Simulation summary

ZrS3 (No. 11) | r²SCAN+U+rVV10 | atomic volume: 20.9 Å3/atom
Cr3NbS8 (R-3m) | r2SCAN | maximum on-site magnetic moment: 2.53 Bohr magnetons | μ_0M_s: 0.36 T | magnitude of the spin polarisation of the Fermi-level density of states: 84 % | energy gain of the FM state over the most stable alternative spin configuration: 35 meV per magnetic atom
Ti2MoGe2 (P4/mbm) | r2SCAN | density: 7.19 g/cm^3 | energy relative to competing phases: -17 meV per atom | cohesive energy of the solid: 5.14 eV atom⁻¹ | DOS at E_F: 0.32 per eV per atom
MgSr2P2 (No. 36) | r²SCAN+rVV10 | E_form: -1.24 eV atom⁻¹
MoNa3O4 (No. 31) | r²SCAN+U+rVV10 | net spin moment: 0.00 μ_B/atom
CsGd2CuTe4 (C2/m), (100) surface | r2SCAN | surface energy per unit area: 0.37 J/m2
scheelite-type WBaO4 (001) | r2SCAN | surface energy per unit area: 0.45 J/m2
D011 Al3Ni (121), non-spin-polarized | r2SCAN | surface energy per unit area: 1.51 J/m2